1. cubic TaVW<sub>2</sub> (No. 225): r²SCAN Re(ε) at 633 nm 0.11, imaginary part of the dielectric function at 633 nm 23
2. orthorhombic CaMg<sub>14</sub>O<sub>16</sub>Ti (No. 47): HSE06 maximum magnitude of the atomic-sphere moment μ(Ti) 1.26 μB